Computed values

When Mo_Al in alpha-alumina (defect charge of +3) is calculated with DFT-HSE06, the shortest Mo–O distance around Mo (×3) is 1.80 angstrom, the Mo–O bond-stretching stiffness for each of the 3 O atoms closest to Mo is 22.2 eV/Å², the molybdenum–oxygen separation for the 4th to 6th closest neighbouring oxygen atoms is 1.99 angstrom and the Mo–O stretching force constant for the 4th to 6th nearest O atoms is 6.3 eV/Å².